Q: What does ωB97M-V/SMD//B3LYP-D4 with no outer waters give for Co(H3SiO4)(H2O)5²⁺ (aq) (octahedral, singlet, ligand bound by 1 O, protonated at O ×3; ligand, in any protonation state: silicate)?
A: The highest occupied MO energy is -11.397 eV, the E(LUMO) (may correspond to a diffuse state) is -0.982 eV, the implicit solvation energy is -911.4 kJ mol⁻¹ and the dipole moment relative to the centre of mass is 10.07 D.